First-principles data

formula & space group & measured & method & remark & result \\
\hline
LiYRh4 & R-3m & - & DFT-r2SCAN & the magnetic order is undecided & net magnetic moment μ 0.02 Bohr magnetons per atom \\
InS & P4$_1$22, no. 91 & InS (β, orthorhombic, Pnnm): band gap = 2.07 eV (indirect) & DFT-HSE06 & - & computed band-gap energy 1.26 eV \\
KCuAu$_2$S$_2$ & P2$_1$/m, no. 11 & - & DFT-r2SCAN & - & optical permittivity ε$_{opt}$ 5.80; lowest optic-mode frequency ω$_{opt}$,min 25 cm^-1; maximum zone-center phonon frequency with LO-TO splitting 408 cm^-1; K vibrational wavenumber (in phase with its own images) 72 cm^-1 \\
K$_2$MoO$_3$S & C2/m, no. 12 & - & DFT-HSE06 & - & computed direct gap E$_g$^dir 3.99 eV \\